DFT results

Formula, Space group, Case, Method, Remark, Result
ion-pair process e⁻ + RuF2(CO)2 → [RuF2(CO)]⁻ + [CO]⁺ + e⁻ (gas phase), -, -, r2SCAN-D4//ωB97X-D3(BJ), not checked against measurements; a ground state's spin is unsure, thermochemical threshold Eth(0 K) 12.74 eV
a-HfO2/a-In3GaZn2O8 interface with a nearby oxygen vacancy, -, "1.2 Å into the amorphous In3GaZn2O8 from interface 1, total charge 0, reaction: the O vacancy + H2 → 2 H on its cations", HISS, one path at one site in one model; not checked against measurements, "IS energy referenced to the separated reactants, neutral site and gas-phase H2 0.33 eV; energy of the transition state with respect to the neutral site plus free H2 1.32 eV; EFS − E(site⁰) − E(H2, gas) -0.34 eV"
gaseous (CH3)2CHNCH, -, -, ωB97M-V//ωB97X-D3(BJ), not checked against measurements, AEA 0.66 eV
PtCl5(OH)²⁻ (aq), -, "octahedral, singlet", ωB97M-V/SMD//B3LYP-D4 with no outer waters, -, q_IAO(Pt) 1.27 e; mean IAO partial charge on the Cl ligands -0.54 e; net charge of the coordinated OH group in the intrinsic atomic orbital basis -0.56 e; net atomic charge of the most positive H from IAO population analysis 0.371 e
the gas-phase ion-pair formation e⁻ + GeMeCl2 → GeCl2⁻ + CH3⁺ + e⁻, -, -, r2SCAN-D4//ωB97X-D3(BJ), not checked against measurements, thermochemical threshold Eth(0 K) 9.86 eV
"a-HfO2 surface, F surface density 6.7 nm⁻²", -, "reaction Hf(acac)* + F* + Hacac(g) → Hf(acac)2* + HF(g) at a top Hf atom (originally bonded to 5 F and 1 O), 1.19 nm² cell", rev-vdW-DF2//r2SCAN+rVV10, "not checked against measurements; a state may be metastable; crowded by its periodic images; one patch of a glass that a learned potential made; the surface is metastable, as it has a lower form", reaction energy of ligand uptake 0.04 eV
β-silicon nitride, -, "hydrogen interstitial (H_i), charge +1, no free-carrier scattering, 1e20 defects/cm³, averaged over directions", r2SCAN + T-matrix and Boltzmann transport, this method missed its lab check on dopants that give free carriers; the defect's scattering is probably a little low; this method makes the pure crystal's conductivity far too high; a defect's relative effect may be much too large, reduction in lattice thermal conductivity at 300 K 14 %
gas-phase reaction BeBr2 → BeBr + Br, -, -, a collision-limit estimate on ωB97M(2)//PBE0-D3(BJ), not checked against measurements, common logarithm of an upper bound on the high-pressure-limit rate constant in s⁻¹ at 200 °C -34.6; common logarithm of an upper bound on the high-pressure-limit rate constant in s⁻¹ at 300 °C -25.7; common logarithm of an upper bound on the high-pressure-limit rate constant in s⁻¹ at 400 °C -19.5
low-k organosilicate glass (SiCOH) with a 1:3 CH3:Si ratio (Si30C10O55H30 supercell), -, "reaction Si-CH3 + HF → Si-F + CH4 of one molecule with one Si-CH3 bond, at one 1.83 Å bond picked for a low product, with the attacked Si bonded to 3 O and 1 C, and the leaving C to 3 H and 1 Si at angles of 110°, 111° and 112° to the bond", r2SCAN+rVV10, not checked against measurements; the glass is a bond-switching model, energy of the unreacted molecule adjacent to the bond vs. the isolated molecule and guest-free glass -0.14 eV
unsupported 5-cation-layer Hf0.5Zr0.5O2 (-111) slab cleaved from the monoclinic P21/c phase, -, "Hf and Zr in alternate planes, with 4 × (O replaced by 2 F) on each face per 44 Å² cell", r2SCAN+rVV10, not checked against measurements, average metal–oxygen bond distance for O bonded to 3 cations on the side with the higher vacuum level 2.07 Å; mean Bader charge qB of oxygen with 3 cation neighbours at the face where the vacuum level is higher -1.28 e; average metal–oxygen bond distance for O bonded to 4 cations on the side with the higher vacuum level 2.22 Å; mean Bader charge qB of oxygen with 4 cation neighbours at the face where the vacuum level is higher -1.34 e
hydroxylated alpha-Al2O3 (0001) surface with 15.3 bridging OH groups per square nanometre, -, "reaction O-H* + SiCl4 → O-SiCl3* + HCl (first ligand exchange), 1.37 nm² cell", HSE06-D3(BJ)//r2SCAN+rVV10, r2SCAN+rVV10 missed its lab check on barriers, "transition-state energy relative to the adsorbed state 0.77 eV; transition-state energy relative to the separated reactants 0.20 eV; overall activation energy, largest rise from any state to a later one, with desorption included 0.77 eV"
Cl replacing Si at the (011) twin boundary of C54-type TiSi2, -, "3.53 solute atoms per nm², with a the shortest axis and c the longest", LAK + Landauer transport, the same calculation in r2SCAN missed its lab check on pure metals' clean boundaries, solute-induced increase in specific grain boundary resistance 1.53 fΩ m²; Sharvin-corrected specific resistance 2.34 fΩ m²; electron reflection coefficient R (mean) 59.0 %; conductance per area from the Landauer formula 0.2525 ×10¹⁵ S/m²
"zinc blende AlN doped with Hf on 6.25% of cation sites, charge-compensated by cation vacancies on 2.08% of cation sites", -, "stress-free, one quasi-random Al44Hf3N48 cell", HSE06 on r2SCAN+rVV10 geometries, not checked against measurements, "valence band offset relative to the wurtzite phase (anion-aligned) -0.19 eV; conduction band minimum relative to that of the wurtzite phase, anion-aligned -1.20 eV"
cyclo[C(CH(CH3)2)CH2CH2CH(CH3)CH2CH2](ads) → cyclo[C(CH(CH3)2)CH2CH2CH(CH3)CH2CH](ads) + H(ads) on Ru(10-11), -, -, r2SCAN+rVV10//rev-vdW-DF2, not checked against measurements, ΔrE for separately adsorbed species -0.80 eV
cobalt disilicide (CoSi2), Fm-3m, "Sn solute, rich limits set by the pure elements or spontaneous vacancies, ignoring other compounds", optB86b-vdW on r2SCAN geometries, the same calculation in r2SCAN missed its lab check; this route is in doubt, "Q (V_Si mechanism, equilibrium, Co-rich, from the most stable site) 2.64 eV; equilibrium Ea for Si-vacancy-assisted diffusion from the ground-state site, Si-rich 3.31 eV"
clean GaP(110), -, "reaction AsH3(g) → AsH2* + H* (dissociative adsorption; AsH2 goes to the Ga atom and H to the P atom) at two bonded surface atoms (bare Ga and bare P), 1.25 nm² cell", r2SCAN+rVV10, -, ZPE contribution to Ea (from the adsorbed state) -0.10 eV; vibrational zero-point contribution to the saddle-point energy relative to the reactants at infinite separation -0.04 eV; ZPE correction to the pre-reaction adsorption energy 0.06 eV; zero-point correction to the reaction energy (from the separated reactants to the product) 0.05 eV
IrO2, P42/mnm, interstitial Cu, r²SCAN, not checked against measurements; a structure wasn't relaxed in its final electronic state, Cu defect formation energy (reference: elemental bulk Cu) 2.83 eV
reaction Mo(N(CH3)2)4* + H* → Mo(N(CH3)2)3* + HN(CH3)2* on Mo(110), -, -, harmonic transition-state theory on r2SCAN+rVV10//rev-vdW-DF2, the same calculation in rev-vdW-DF2 missed its lab check on barriers, "200 °C forward rate constant per site at unit coverages, log10(k/s⁻¹) -2.4; 300 °C forward rate constant per site at unit coverages, log10(k/s⁻¹) 0.3; 400 °C forward rate constant per site at unit coverages, log10(k/s⁻¹) 2.2; 300 °C reverse rate constant per site at unit coverages, log10(k/s⁻¹) -6.4"
B2 ScRh, -, r2SCAN structure, LAK, -, areal ballistic conductance for transport normal to the (001) plane 0.386 ×10¹⁵ S/m²; areal ballistic conductance for transport normal to the (110) plane 0.390 ×10¹⁵ S/m²; areal ballistic conductance for transport normal to the (111) plane 0.390 ×10¹⁵ S/m²
an extra Cu atom in organosilicate glass (SiCOH) with one methyl group to three Si, -, mean over cells' lowest sites, r²SCAN, not checked against measurements; the glass is a bond-switching model, (-/+) CTL above the VBM 4.20 eV
InGaZnO4 in the amorphous phase, -, "O atom (bonded to 1 In, 2 Ga and 1 Zn; 2.68 Å from the defect) at an O vacancy holding one H (charge +1; as H on metal; the missing O was bonded to 1 In, 1 Ga and 1 Zn; nearest metals Zn at 2.0 Å, Ga at 2.0 Å, In at 2.5 Å, Ga at 2.7 Å and Ga at 3.1 Å)", r²SCAN, "not checked against measurements; a learned potential made the glass; without the cell's charged background, about 0.2 eV higher per unit of positive charge; with the core hole its sign may differ", "initial-state contribution to the O 1s binding energy shift from the average over O atoms in the defect-free film -0.03 eV; O 1s binding energy shift without final-state effects, relative to the same atom in the absence of the defect 0.18 eV"
pseudomorphic osmium on hafnium (0001), -, 1 monolayer, r2SCAN+rVV10, the slab's magnetism may be an artefact, "work function 4.27 eV; shortest adlayer–Hf(substrate) interatomic distance, first adlayer 2.57 Å; absolute Hirshfeld spin moment per atom of the top layer 0.04 μB; surface-layer d-band centre with respect to the Fermi level -0.92 eV"
bare β-Ga2O3(010), -, "reaction Ga(HCOO)3* + 3 H* (on O) → Ga vacancy holding 3 H + Ga(HCOO)3(g) at a top Ga atom (originally bonded to 3 O), 1.37 nm² cell", HSE06-D3(BJ)//r2SCAN+rVV10, "not checked against measurements; a state may be metastable; the surface is metastable, as it has a lower form", desorption energy (E_des) of the etch product 4.90 eV
La-doped wurtzite AlN with La on 16.7% of cation sites, -, "stress-free, one quasi-random Al40La8N48 cell, single domain", r²SCAN, the same calculation in r2SCAN+rVV10 missed its lab check, "d33 piezoelectric coefficient 5.4 pm/V; d31 piezoelectric coefficient -2.7 pm/V; d15 piezoelectric coefficient -6.8 pm/V; substrate-clamped piezoelectric response d33,f along c 3.62 pm/V"